CaPdCuGa [R3m], neutral Pd-on-Ca antisite, 32-atom cell, from the pure elements
functional: DFT (PBEsol)
E_form: 2.09 eV

SrZnO2 [P3121], neutral Sr vacancy, 36-atom cell, from the pure elements
functional: SevenNet-0 (machine-learned potential)
E_form: 6.24 eV

MgZn5SSe5 [Pm], neutral selenium vacancy (site 2 of 5), 24-atom simulation cell, with respect to the elemental phases
functional: DFT-LDA
remark: doubtful: it includes the strain energy of another functional's geometry
E_form: 4.10 eV

RuPt2CuAl2 [P-4m2], neutral Cu interstitial, 24-atom cell, from the pure elements
functional: PET-MAD-S 1.6 (machine-learned potential)
remark: doubtful: the cells may differ in a second way, such as a distortion that only some of them made, so their differences needn't come from the stated change
E_form: -1.16 eV

ScHf2Fe9 [R-3m], neutral hafnium-on-iron antisite (site 2 of 3), 36-atom simulation cell, with respect to the elemental phases
functional: r2SCAN+rVV10
remark: doubtful: it includes the strain energy of another functional's geometry
E_form: 0.78 eV

CaNi2RuO6 [R3], neutral nickel vacancy (site 2 of 2), 40-atom simulation cell, with respect to the elemental phases
functional: DFT (PBEsol)
remark: doubtful: the cell isn't fully relaxed
E_form: 1.09 eV

Ga2AlBAs4 [P-42m], neutral arsenic vacancy, 64-atom simulation cell, with respect to the elemental phases
functional: HSE06 hybrid DFT
remark: doubtful: it includes the strain energy of another functional's geometry
E_form: 3.21 eV

CsCl-type RhGa, neutral rhodium-on-gallium antisite, Rh-rich environment, 32 atoms per supercell
functional: r2SCAN meta-GGA
E_form: 0.10 eV

La8AgGa2 [P-1], neutral La vacancy (8-fold site), 33-atom cell, from the pure elements
functional: DFT (PBEsol)
E_form: 0.80 eV

NaPd3Si2 [Imm2], neutral silicon vacancy (site 2 of 2), 36-atom simulation cell, with respect to the elemental phases
functional: SevenNet-l3i5 (machine-learned potential)
E_form: 1.54 eV

In5Al [Fmmm], neutral indium vacancy (10-fold site), In-rich environment, 24 atoms per supercell
functional: HSE06 hybrid DFT
remark: doubtful: it includes the strain energy of another functional's geometry
E_form: 0.18 eV

Sc4IrNi2Zn [R-3m], neutral zinc vacancy, 32-atom simulation cell, with respect to the elemental phases
functional: rMS-RPBEl
remark: doubtful: it includes the strain energy of another functional's geometry
E_form: 0.86 eV

Cs2SnHg2Te4 [P-1], neutral mercury-on-tin antisite, 36-atom simulation cell, with respect to the elemental phases
functional: HSE06 hybrid DFT
remark: doubtful: it includes the strain energy of another functional's geometry
E_form: 0.42 eV

Al2TaNbO8 [C2], neutral tantalum-on-aluminum antisite (site 1 of 2), 24-atom simulation cell, with respect to the elemental phases
functional: MACE-MPA-0 (machine-learned potential)
remark: doubtful
E_form: 1.33 eV

MgHg5SeTe5 [P1], neutral mercury vacancy (site 1 of 5), 36-atom simulation cell, with respect to the elemental phases
functional: DFT (PBEsol)
E_form: 1.60 eV

Ti3Fe8Pt [P3m1], neutral titanium vacancy (next to 12 Fe, 3 Pt and 1 Ti), 36-atom simulation cell, with respect to the elemental phases
functional: SOGGA
remark: doubtful: it includes the strain energy of another functional's geometry
E_form: 4.68 eV

Mg14MnBi [P-6m2], neutral magnesium vacancy (next to 2 Bi and 10 Mg), 32-atom simulation cell, with respect to the elemental phases
functional: DFT (PBEsol)
E_form: 0.58 eV

HfTi2N4 [Cmcm], neutral helium interstitial defect, 42-atom simulation cell, with respect to the elemental phases
functional: r2SCAN meta-GGA
E_form: 3.64 eV

Cd5S3Se2 [C2], neutral S interstitial, 30-atom cell, from the pure elements
functional: HSE06 hybrid DFT
E_form: 1.62 eV

Mg3MnN3 [P3], neutral magnesium-on-manganese antisite, 42-atom simulation cell, with respect to the elemental phases
functional: PET-OMat-S (machine-learned potential)
E_form: 0.74 eV

VTe2H [R3m], neutral hydrogen vacancy, 28-atom simulation cell, with respect to the elemental phases
functional: r2SCAN+D3(BJ)
E_form: -0.06 eV

Cd3Zn3S4Te2 [Cm], neutral zinc-on-cadmium antisite (site 3 of 3), 36-atom simulation cell, with respect to the elemental phases
functional: SevenNet-l3i5+D3(BJ) (machine-learned potential)
E_form: -0.17 eV

Hf6Si2P [P31m], neutral silicon vacancy, 54-atom simulation cell, with respect to the elemental phases
functional: r2SCAN meta-GGA
E_form: 4.02 eV

ZrSi3O8 [Cmmm], neutral silicon vacancy (site 2 of 2), 24-atom simulation cell, with respect to the elemental phases
functional: DFT (PBEsol)
remark: doubtful
E_form: 12.48 eV